Simulation summary

compound  symmetry  case  functional  remark  direction-averaged hole mass mh (harmonic mean) [m_0]
As2CdCoMgO8  P1  -  PBEsol  doubtful  4.970
CuLuO2  R-3m  -  r²SCAN  doubtful  2.205
Ca2MgSe3  Immm  -  SCAN+rVV10  -  0.429
As2BaO6  C2/c  +0.75% uniaxial strain along [001]  r²SCAN  doubtful  2.047
silver aluminum selenide  P3m1  -  PBEsol  -  0.499
C6H12N2PdS4  P-1  -  r2SCAN+rVV10  -  2.404
BaHfO8Sb2  C2/m  +1.5% biaxial strain in the (001) plane, other dimensions held  HSE06  doubtful  4.261
In2Mg2O5  P-3m1  -  r2SCAN+rVV10  -  1.224
Bi2O6U  P-3m1  +2% biaxial strain in the (0001) plane  PBEsol  doubtful: two programs disagree under PBEsol  1.617
rhombohedral double perovskite Ba2BiO6Ta  -  -1.6% uniaxial strain along [11-20]  r²SCAN  doubtful: the cells may differ in a second way, such as a distortion that only some of them made, so their differences needn't come from the stated change  0.416
BiO4Y  I41/amd  -  r²SCAN  doubtful  1.302
cubic double perovskite lead scandium niobate  -  -  PBEsol  -  0.452